{"compound": "orthorhombic Co₄LuYGe₄", "space_group": "Cmmm", "method": "PBEsol", "heat of formation [eV/atom]": -0.65}
{"compound": "ZrTi2Co6Ge3", "space_group": "Immm", "method": "r2SCAN", "heat of formation [eV/atom]": -0.49}
{"compound": "trigonal Sr₂SF₂", "space_group": "P-3m1", "method": "PET-MAD-S 1.6+D3(BJ) (machine-learned potential)", "heat of formation [eV/atom]": -3.61}
{"compound": "rhombohedral IrCr₃Zr₂", "space_group": "R-3m", "method": "mBEEF", "heat of formation [eV/atom]": -0.16}